First-principles data

Task: estimate the r²SCAN+rVV10 result for a zero-bias junction of w-Al0.67Sc0.33N(0001) with Ti-terminated TiN(111) on both sides (8 cation planes thick, ordered alloy with zigzag chains of the rarer cation, rock-salt TiN strained to fit the film, single domain, with 1/3 F added for each outermost cation at its top interface, polarized away from the top interface, planes counted from the interface that the polarization points away from) (remark: not checked against measurements; the electrode is strained by up to 5.6%; an interface reacted).
Answer: LDOS at EF (cation plane 1) 0.019 per eV per cation, LDOS at EF (cation plane 2) 0.0047 per eV per cation, LDOS at EF (cation plane 3) 0.00065 per eV per cation, LDOS at EF (cation plane 4) 0.00015 per eV per cation, LDOS at EF (cation plane 5) 0.00024 per eV per cation and LDOS at EF (cation plane 6) 0.0015 per eV per cation

Q: What does DFT (r2SCAN) give for an O atom (bonded to 3 Ga; 3.05 Å from the defect) at interstitial H (charge -1; as a hydroxyl; nearest metals Ga at 2.3 Å, Ga at 2.6 Å, In at 2.7 Å, Ga at 2.8 Å and Ga at 3.1 Å) in amorphous In-Ga mixed oxide with a molar In-to-Ga ratio of 1:5 (remark: not checked against measurements; a learned potential made the glass; metals trap two of the electrons, and in HSE06 such forms are almost never as stable as charge +1; without the cell's charged background, about 0.2 eV higher per unit of positive charge; with the core hole its sign may differ)?
A: The O 1s binding energy shift in the initial-state approximation, relative to the O mean in the pristine film is 0.65 eV and the initial-state O 1s core-level binding energy shift relative to the same atom in the defect-free structure is 0.13 eV.

Task: estimate the r²SCAN with half a core hole result for an O atom (of a hydroxyl; neighbours In at 2.19 Å (which has 6 O), In at 2.20 Å (6 O), Zn at 2.27 Å (4 O); H at 0.981 Å; 0.98 Å from the defect) at interstitial H (charge +1; as a hydroxyl; nearest metals In at 2.6 Å, In at 2.6 Å, Zn at 2.8 Å, Ga at 3.0 Å and Ga at 3.0 Å) in amorphous InGaZnO4 with a low mass density of 5.53 g cm⁻³ (1 eV broadening, energies calibrated against the measured ZnO peak) (remark: such values missed their lab check; a learned potential made the glass).
Answer: O K-edge absorption onset at a cross section of 0.25 Mb 533.54 eV, centroid energy of the O K-edge absorption spectrum between 528 and 548 eV 539.67 eV, O K-edge XANES peak energy (peak 1 of 2) 536.0 eV and O K-edge XAS peak position (peak 2 of 2) 539.7 eV

Task: estimate the DFT (r2SCAN) result for an O atom (bonded to 3 In and 1 Zn; 3.54 Å from the defect) at interstitial H (charge +1; as a hydroxyl; nearest metals In at 2.6 Å, In at 2.7 Å, In at 2.7 Å, In at 3.0 Å and In at 3.1 Å) in a-In–Ga–Zn–O with cation ratio In:Ga:Zn = 4:1:1 (remark: such values missed their lab check; a learned potential made the glass).
Answer: ¹⁷O quadrupolar coupling constant C_Q 1.99 MHz and ηQ 0.43

Task: estimate the RPBE//r²SCAN+rVV10 result for the etch step (*O)3Si(OH) + HF(g) + NH3(g) → (*O)2SiF(OH) + *OH + NH3(g) (HF breaking the Si-O back bond, with NH3 as the proton's relay) on α-cristobalite SiO2(101) with 4.9 single silanols per nm² (1.63 nm² cell) (remark: r2SCAN+rVV10 missed its lab check on barriers; a barrierless path may exist; a higher saddle may lie on the way; other bonds change too; the saddle covers only a later part of the step).
Answer: Ea from the adsorbed state 1.42 eV

Q: What does DFT (r2SCAN) give for interstitial Sb diffusion in wurtzite BeO [P6_3mc, no. 186] (path: the lowest for long-range travel within one plane, charge -1) (remark: a rival form or path lies close; not checked against measurements)?
A: The activation volume for migration (positive when the barrier increases with pressure) is 1.8 Å3, the biaxial strain sensitivity of the activation energy for migration, (001) plane, tension positive is 146 meV/%, the lowest (signed) strain coefficient of the migration energy among orientations, under uniaxial tension along [100] is 3 meV/% and the highest change in migration barrier per unit tensile strain over all orientations, uniaxial stress along [100] is 110 meV/%.

Q: What does HSE06-D3(BJ)//r²SCAN+rVV10 give for the reaction Zn* + 2 Cl* + 2 PEt3(g) → Zn vacancy + ZnCl2(PEt3)2(g) at a top Zn atom (originally bonded to 4 Cl) on δ-ZnCl2(100) (1.82 nm² cell) (remark: not checked against measurements)?
A: The overall reaction energy per removed atom is 0.18 eV.

Task: estimate the PW6B95-D3(BJ)//ωB97X-D3(BJ) result for the vapor-phase ligand metathesis of Mo(CH3)Cl4 with Al(CH3)3 giving Mo(CH3)2Cl3 and Al(CH3)2Cl (remark: not checked against measurements).
Answer: ΔH of reaction at 298 K -83.6 kJ/mol

Q: What does r²SCAN-D4/SMD//B3LYP-D4 give for the Ge(OH)F2-GeH3 + HO2⁻ reaction (aqueous Ge-Ge oxidation, cluster model of Ge) (1 M etchant, +3 explicit H2O, multi-step oxidation) (remark: this method missed its lab check)?
A: The G_rel of the reactant complex (RC) at 25 °C, with the infinitely separated reactants set to zero is -13.3 kJ/mol, the Gibbs energy at 25 °C of transition state 1 (Ge–O formation with Ge–Ge scission) with respect to the infinitely separated reactants is 25.7 kJ/mol, the free energy of the bond-cleaved intermediate (no replacement group bound) with respect to the isolated reactants at 25 °C is -28.2 kJ/mol, the Gibbs energy of the second transition state relative to the separated reactants (Ge-O forms and O-O breaks, 25 °C) is -0.7 kJ/mol and the relative Gibbs energy of the post-reaction complex (25 °C, separated reactants as zero) is -420.3 kJ/mol.

Q: What does rev-vdW-DF2 give for CHCHCHCHCCH* dissociation to CHCCHCHCHC* + H* at the (111) surface of copper (remark: not checked against measurements)?
A: The surface reaction energy ΔE, each adsorbate in its own cell is -0.02 eV.

Task: estimate the transition-state theory with Eckart tunneling on ωB97M-V//ωB97X-D3(BJ) (ωB97X-V for some structures) result for the gas-phase protolysis Ru(Me-amd)2(CO)2 + HN(CH3)2 → Ru(N(CH3)2)(Me-amd)(CO)2 + HMe-amd (HMe-amd: N,N'-dimethylacetamidine, Me-amd: N,N'-dimethylacetamidinate) (remark: this method missed its lab check on rates; in ωB97M-V at 300 °C it's limited by the products' separation, so only an upper bound; overstated, as the saddle lies below the reactants).
Answer: base-10 logarithm of the high-pressure-limit probability of reaction per collision at 100 °C -15.3, base-10 logarithm of the high-pressure-limit probability of reaction per collision at 200 °C -11.7, base-10 logarithm of the high-pressure-limit probability of reaction per collision at 300 °C -9.3 and base-10 logarithm of the high-pressure-limit probability of reaction per collision at 400 °C -7.6

Task: estimate the DFT (r2SCAN) result for a pair of boron and hydrogen interstitials in Ru [P6_3/mmc, no. 194] (separated by 3.49 Å, 1 host atom adjacent to both, 6 Ru around B, 6 Ru around H, 96-site supercell) (remark: not checked against measurements).
Answer: binding energy (positive for attraction) -0.035 eV

Q: What does DFT (r2SCAN) give for interstitial Ag in amorphous Ni55W45 (inserted into the largest voids, then relaxed, average over sites) (remark: not checked against measurements; a learned potential made the glass)?
A: The insertion energy relative to bulk Ag is 1.58 eV.

Task: estimate the r²SCAN-D4//ωB97X-D3(BJ) result for the gas-phase dissociative ionization e⁻ + SnF(hmds) → Sn(hmds) + F⁺ + 2 e⁻ (hmds: bis(trimethylsilyl)amido) (remark: not checked against measurements).
Answer: thermochemical onset at 0 K 22.81 eV

Q: What does PBEsol molecular dynamics give for one impact of a neutral 35 eV Ar atom on adsorbate-free TiN(100) (incident along the normal, aimed at a point 0.1 Å from the middle of the widest gap between the top atoms, trajectory axis 1.40 Å from a surface-top N and 1.58 Å from another surface-top N, slab temperature 0 K) (remark: not checked against measurements; one trajectory, not a mean)?
A: The no. of slab bonds still broken at the end is 0.00.

Task: estimate the DD-PBE0 on HSE06 geometries result for the Cd-In pair (Cd_Ga–In_Ga) in wurtzite GaN (charge 0, spin 1/2, about Cs symmetry, nucleus: Cd with 4 N at 2.14 to 2.25 Å, part of the defect, 2.25 Å from the atom with the most spin).
Answer: net spin within the atom's Voronoi cell 0.044 electrons